{"formula": "monoclinic hafnium oxide", "case": "silicon-for-hafnium substitution (Si_Hf), charge +1, spin 1/2, about C1 symmetry, nucleus: Hf with 7 O at 2.02 to 2.39 Å, 2.07 Å from the atom with the most spin", "xc": "hybrid DFT (HSE06)", "atomic spin population (Voronoi partitioning) [electrons]": -0.015, "atomic s spin population ρs (PAW sphere) [electrons]": -0.001, "local p-channel spin population (PAW-sphere projection) [electrons]": -0.001, "Nd↑ − Nd↓ in the atom's PAW sphere [electrons]": -0.014}
{"formula": "diamond cubic Si", "sg": "Fd-3m", "case": "As on Si's site next to a vacancy of Si, charge 0, spin 1/2, about Cs symmetry, nucleus: Si with 4 Si at 2.35 to 2.36 Å, 3.83 Å from the atom with the most spin, mean of 2 alike", "xc": "hybrid DFT (HSE06)", "atomic spin population (Voronoi partitioning) [electrons]": 0.037, "atomic s spin population ρs (PAW sphere) [electrons]": 0.003, "local p-channel spin population (PAW-sphere projection) [electrons]": 0.013, "Nd↑ − Nd↓ in the atom's PAW sphere [electrons]": 0.001}
{"formula": "beta-silicon nitride", "sg": "P6_3/m, #176", "case": "vacancy-hydrogen pair (V_N–H_i), charge -1, spin 1/2, on the N site with 3 Si at a mean 1.74 Å, about C1 symmetry, nucleus: Si with 1 H at 1.58 Å and 3 N at 1.74 to 1.77 Å, with the most spin", "xc": "hybrid DFT (HSE06)", "remark": "this charge is never the stable one", "atomic spin population (Voronoi partitioning) [electrons]": 0.294, "atomic s spin population ρs (PAW sphere) [electrons]": 0.057, "local p-channel spin population (PAW-sphere projection) [electrons]": 0.089, "Nd↑ − Nd↓ in the atom's PAW sphere [electrons]": 0.015}
{"formula": "4H-silicon carbide", "case": "arsenic-hydrogen pair (As_Si–H_i), 4H polytype, charge +1, spin 1/2, on the quasi-cubic site of Si, about Cs symmetry, nucleus: C with 3 Si at 1.89 to 1.90 Å and 1 As at 1.92 Å, 1.92 Å from the atom with the most spin", "xc": "r2SCAN on HSE06 geometries", "remark": "this charge is never the stable one", "atomic spin population (Voronoi partitioning) [electrons]": 0.073}
{"formula": "low quartz (silica)", "case": "native silicon interstitial (Si_i), charge +1, spin 1/2, about C1 symmetry, nucleus: Si with 3 O at 1.59 to 1.62 Å and 1 Si at 2.30 Å, 2.3 Å from the atom with the most spin", "xc": "PBEsol on HSE06 geometries", "remark": "the state is in doubt", "atomic spin population (Voronoi partitioning) [electrons]": 0.136}
{"formula": "sinoite (disilicon dinitride oxide)", "case": "nitrogen-vacancy pair (N_O–V_O), charge +2, spin 1/2, about Cs symmetry, nucleus: Si with 1 O at 1.62 Å and 3 N at 1.72 to 1.73 Å, 3.22 Å from the atom with the most spin, mean of 2 alike", "xc": "hybrid DFT (HSE06)", "atomic spin population (Voronoi partitioning) [electrons]": 0.000}
{"formula": "zinc-blende Si0.5Ge0.5", "case": "phosphorus-vacancy pair (P_Ge–V_Si), an ordered alloy, charge -1, spin 1, about C3v symmetry, nucleus: Si with 4 Ge at 2.40 to 2.43 Å, 2.43 Å from the atom with the most spin, mean of 6 alike", "xc": "PBEsol on HSE06 geometries", "remark": "the ground state is unsure", "atomic spin population (Voronoi partitioning) [electrons]": 0.057}